Simulation summary

HISS gives InSb3Se6 in P2_1/m a calculated band gap by HISS of 0.83 eV and a calculated excess of the least direct gap over the band gap by HISS of 0.00 eV.

HISS gives BaAg2O2 in I41/amd a calculated band gap by HISS of 3.71 eV and a calculated excess of the least direct gap over the band gap by HISS of 0.00 eV.

HISS predicts that SbXe8I7F56 in I4 has a calculated band gap by HISS of 5.31 eV.

HISS predicts that Ag2GaAlO4 in P-3m1 has a calculated band gap by HISS of 3.22 eV and a calculated excess of the least direct gap over the band gap by HISS of 1.46 eV.

HISS predicts that AgCd32Be7Te40 in I-4 has a calculated band gap by HISS of 0.00 eV.